## O₃Te [P6₃22], neutral vacant Te site, 48 atoms per supercell
r²SCAN results
mean outward shift of the defect site's first shell of neighbours: 0.049 Å
largest shift of a host atom: 0.078 Å

## Ga₂MgZr [P4/mmm], neutral Zr-on-Mg antisite, 32 atoms per supercell
r²SCAN results
mean outward shift of the defect site's first shell of neighbours: 0.017 Å
largest shift of a host atom: 0.042 Å

## AlGa₅N₆ [Pmm2], neutral vacant N site (site 4 of 4), 48 atoms per supercell
r²SCAN results
mean outward shift of the defect site's first shell of neighbours: -0.063 Å
largest shift of a host atom: 0.082 Å

## C₇Hf₂Zr₅ [R3̄m], neutral vacant C site (site 3 of 4), 42 atoms per supercell
r²SCAN results
mean outward shift of the defect site's first shell of neighbours: 0.113 Å
largest shift of a host atom: 0.116 Å

## Pb7S2Se3Te2 [P-1], neutral Te-on-Se antisite (site 2 of 2), 28-atom cell
r²SCAN results
mean outward shift of the defect site's first shell of neighbours: 0.091 Å
largest shift of a host atom: 0.106 Å

## Ca₅Ga₂In [Fmmm], neutral Ca-on-Ga antisite, 32 atoms per supercell
r²SCAN results
remark: doubtful: the result may have an error that comes from the set-up or the analysis
mean outward shift of the defect site's first shell of neighbours: -0.106 Å

## ordered Rb₀.₅K₁.₅AuP [Pm], neutral vacant P site (site 1 of 2), 32 atoms per supercell
r²SCAN results
mean outward shift of the defect site's first shell of neighbours: -0.070 Å
largest shift of a host atom: 0.334 Å

## ordered Mg₀.₅Cd₀.₁₂₅Zn₀.₃₇₅O [P1], neutral vacant Mg site (site 1 of 4), 32 atoms per supercell
r²SCAN results
mean outward shift of the defect site's first shell of neighbours: 0.343 Å
largest shift of a host atom: 0.455 Å